Computed values

r2SCAN meta-GGA gives monoclinic RbSc5Te2Se6 in Cm a theoretical energy gap of 0.92 eV.
HISS gives the NaCl-type SrS(110) surface (4.2 Å thick) a theoretical energy gap of 3.93 eV. Experiment gives bulk SrS (Fm-3m) a band gap of 4.1 eV (298 K).
r2SCAN meta-GGA predicts that tetragonal Fe2CoPd3 in P4/mmm has a near-Fermi-level density of states (DOS, window half-width ≈ 0.2 eV) of 0.835 states/eV per atom, a spin polarization near EF of -70.19 % and a largest local spin magnetic moment μ_spin of 3.263 μ_B.
optB86b-vdW gives Pb substituting for Si in Y2Pt4Ga3Si in P-4m2 (1 in 4) (remark: doubtful: it includes the strain energy of another functional's geometry) an energy of substitution of 1.78 eV.
HSE06 hybrid DFT predicts that a neutral Ga-site vacancy (next to 3 Se and 1 Te) in monoclinic Cu3Ga3Se2Te4 in Cc (supercell of 24 atoms) has a theoretical maximum gap around the Fermi energy of 1.191 eV and a theoretical gap between the highest occupied and lowest unoccupied levels of 0.000 eV.
DFT-LDA gives tetragonal LaCo2SiP in I4mm a total magnetic moment per atom of 0.23 μB/atom.
DFT (PBEsol) gives a neutral Cu-on-Ag antisite (site 3 of 3) in tetragonal Ag6Cu in I4/mmm (35-atom host supercell, Cu-rich regime) a defect formation energy of 0.25 eV.
PET-OMAD-S (machine-learned potential) gives orthorhombic ordered In0.6Ga0.4P0.2Sb0.8 in Imm2 a Voigt–Reuss–Hill shear modulus of 22.47 GPa, a Hill-averaged Young's modulus of 58.24 GPa, a Voigt-Reuss-Hill Poisson ratio ν_VRH of 0.296, a Vickers hardness (empirical model) of 3.393 GPa, a speed of sound (longitudinal, polycrystalline) of 3.747 km/s and a transverse wave speed cT in a polycrystalline solid of 2.017 km/s.
DD-RSH-CAM gives a neutral Cd-site vacancy (site 1 of 6) in trigonal ordered Cd0.75Zn0.25S in P3m1 (supercell of 48 atoms) a theoretical maximum gap around the Fermi energy of 1.831 eV and a theoretical gap between the highest occupied and lowest unoccupied levels of 0.000 eV.
TM gives a Sc substitutional on Ta in trigonal ordered Ta0.5Nb0.5MoC in P3m1 (1 out of 4) a near-Fermi-level density of states (DOS, window half-width ≈ 0.4 eV) of 0.391 states/eV per atom.
vdW-DF-C09 predicts that a film with its surfaces parallel to the (010) planes of Sc2PtPdGa4 (roughly 8 angstroms thick, using the ordered phase's crystallographic axes) has a WF of 4.18 eV.
HSE06 hybrid DFT gives orthorhombic Zr4Zn2ON in Amm2 a theoretical energy gap of 0.00 eV.
r2SCAN+SOC predicts that orthorhombic In2AlN2As in Imm2 has a near-Fermi-level density of states (DOS, window half-width ≈ 0.4 eV) of 0.036 states/eV per atom.
PBEsol+DMFT gives trigonal Rh2Au3Zn4 in P-3m1 a largest local d moment surviving at long times in the paramagnet of 0.033 μ_B, a largest instantaneous d-shell moment m_inst of 1.027 μ_B and a m*/m_band of 1.066.
DFT (PBEsol) gives the trigonal AlGeO3(10-10) surface in P-31m (4.2 Å thick) a specific surface energy of 1.40 J/m^2.
r2SCAN+SOC predicts that a neutral Mo-on-Ta antisite (next to 2 Mo, 2 Ta and 4 W) in Ta3W3Mo2 in Amm2 (32-atom cell, from the pure elements) (remark: doubtful: it includes the strain energy of another functional's geometry) has a defect formation energy of -0.05 eV.
r2SCAN meta-GGA gives N substituting for S (site 4 of 4) in Y2MnS4 in Cmc21 (1 in 16) (remark: not the ground state) a total spin magnetic moment of the cell of 19 μ_B and a largest local spin magnetic moment μ_spin of 4.387 μ_B.
HSE12 gives orthorhombic HfWPd2Si2 in Pmn21 a near-Fermi-level density of states (DOS, window half-width ≈ 0.4 eV) of 0.299 states/eV per atom.
MS1 predicts that a sheet of Hf3Zr2Se10 has a conduction band minimum below the vacuum level of 5.00 eV.
r2SCAN meta-GGA predicts that tetragonal Mg2La2Sb2N in I4/mmm has a unit cell dimension a of 4.580 Å and a c-axis lattice parameter of 16.13 Å.
AM05 predicts that a S substitutional on O in anti-ThCr2Si2-type La2BiO2 (1 out of 10) has a near-Fermi-level density of states (DOS, window half-width ≈ 0.4 eV) of 0.186 states/eV per atom.
HSE06 hybrid DFT predicts that rhombohedral MgCdZn4S6 in R3 has a theoretical maximum gap around the Fermi energy of 3.271 eV and a theoretical gap between the highest occupied and lowest unoccupied levels of 3.271 eV.
HISS predicts that the trigonal SrAg2Te2(10-11) surface in P-3m1 (3.5 Å thick) has an E_vac − E_VBM of 4.81 eV.
r2SCAN+rVV10 gives a neutral Al-on-Cu antisite in cubic Ni3CuAl4 in Im-3m (supercell of 32 atoms) a near-Fermi-level density of states (DOS, window half-width ≈ 0.4 eV) of 0.298 states/eV per atom.